BePbF<sub>4</sub> (space group I4<sub>1</sub>/a), temperature: 300 by Boltzmann equation in PET-MAD, on a structure that the potential relaxed and DFT didn't => Tr(κ<sub>L</sub>)/3 at 300 K (BTE, ML interatomic potential) 1.25 W m⁻¹ K⁻¹, κ<sub>ph</sub> at 300 K along the most thermally conductive direction, from the BTE using a machine learning potential (MLP) 1.41 W m⁻¹ K⁻¹, smallest eigenvalue of κ<sub>lat</sub> (ML potential, phonon BTE, T = 300 K) 0.94 W m⁻¹ K⁻¹, κ<sub>L</sub>,max/κ<sub>L</sub>,min at 300 K (MLIP, BTE) 1.51, direction-averaged LTC in the isotopically pure limit at 300 K (MLP-based phonon BTE) 1.25 W m⁻¹ K⁻¹, mean ratio of phonon linewidth to phonon frequency at 300 K from the Boltzmann equation with MLIP force constants 7.8 %
Li2B2C (space group Cm) by r2SCAN+rVV10 => cell volume per atom 9.3 Å³ per atom